Computed values

With mBEEF, we obtain for Tl2PdClBr3 (#38) (remark: doubtful: it includes the strain energy of another functional's geometry) an enthalpy of formation of -0.9 eV per atom.
Calculations on GeSi3C3Sn (#1) with optB86b-vdW yield a mean density of states in a window of roughly ±0.4 eV centred on E_F of 0.135 states/eV per atom.
Calculations on BiTeS2O (#129) with r2SCAN yield an enthalpy of formation of -0.5 eV per atom.
Calculations on Mn2CoAl (F-43m) with vdW-DF-cx (remark: doubtful: the moment doesn't fit the electron count, so bands are partly filled on this k-mesh) yield a max. atomic spin moment m_s of 3.110 μ_B.
Calculations on CdZn2Te3 (#44) with vdW-DF2 yield a CBM effective mass of 0.05 m_e.
Calculations on a (110) slab of AgCu5 (#123) (slab thickness = 3.7 Å) with HISS yield a work function φ of 4.6 eV.
With HSE06, we obtain for the (010) surface of Ba2SiO2S2 (P21/m) (6.1 Å film) a theoretical minimum direct energy gap of 4.288 eV.
With N12, we obtain for P substituting for Se in NiCo2Se4 (I41/amd) (1 in 16) (remark: doubtful: it includes the strain energy of another functional's geometry) a ΔE_sub of 0.3 eV.